Compound  Symmetry  Case  Functional  Result
RhLa2MgO6  P2_1/c  -  SOGGA  near-Fermi-level density of states (DOS, window half-width ≈ 0.4 eV) 0.498 states/eV per atom; DOS spin polarization near EF -35.33 %; largest local magnetic moment (spin contribution) 0.563 Bohr magnetons
Ga6Ni4Ba  P-6m2  neutral point defect Ba_Ga (11-fold site), supercell size: 33 atoms  DFT-HSE06  near-Fermi-level density of states (DOS, window half-width ≈ 0.4 eV) 0.312 states/eV per atom
InPdCa  P31m  neutral point defect H_i, supercell size: 27 atoms  DFT-r2SCAN  near-Fermi-level density of states (DOS, window half-width ≈ 0.4 eV) 0.482 states/eV per atom
InSbTe2  -  point defect Se_Te (5-fold site) in a sheet, site fraction 1/16  WC  near-Fermi-level density of states (DOS, window half-width ≈ 0.4 eV) 0.297 states/eV per atom
γ′-trinickel aluminide  -  point defect Pb_Ni, doped with 16.7% lead  DFT-r2SCAN  near-Fermi-level density of states (DOS, window half-width ≈ 0.4 eV) 0.561 states/eV per atom; M_tot per cell 0.000 Bohr magnetons; largest local magnetic moment (spin contribution) 0.000 Bohr magnetons
Ti5Nb3C2N6  Pm  -  AM05  near-Fermi-level density of states (DOS, window half-width ≈ 0.4 eV) 0.398 states/eV per atom
MoNa2F6  P-31m  neutral point defect Na_i, supercell size: 27 atoms  DFT-PBEsol  near-Fermi-level density of states (DOS, window half-width ≈ 0.4 eV) 0.396 states/eV per atom; DOS spin polarization near EF 100 %; M_tot per cell 7 Bohr magnetons; largest local magnetic moment (spin contribution) 1.432 Bohr magnetons
Co3Ta  P6_3/mmc  point defect Ni_Co, site fraction 1/18  DFT-HSE06  near-Fermi-level density of states (DOS, window half-width ≈ 0.4 eV) 0.493 states/eV per atom
ULiN2  I4_1/amd  point defect O_N, site fraction 1/16  DFT (LDA)  near-Fermi-level density of states (DOS, window half-width ≈ 0.4 eV) 1.048 states/eV per atom; DOS spin polarization near EF 62.03 %; M_tot per cell 8.975 Bohr magnetons; largest local magnetic moment (spin contribution) 0.944 Bohr magnetons
Pd13Te3  Fd-3m  point defect Cu_Pd (next to 1 Te), site fraction 1/26  r2SCAN+rVV10  near-Fermi-level density of states (DOS, window half-width ≈ 0.4 eV) 0.560 states/eV per atom
Al6NiRu5  P4/mmm  point defect Mo_Ru (site 2 of 3), site fraction 1/20  rVV10  near-Fermi-level density of states (DOS, window half-width ≈ 0.4 eV) 0.613 states/eV per atom
CaYAuSn  F-43m  Zr substituting for Ca, 25% Zr  DFT-HSE06  near-Fermi-level density of states (DOS, window half-width ≈ 0.4 eV) 0.472 states/eV per atom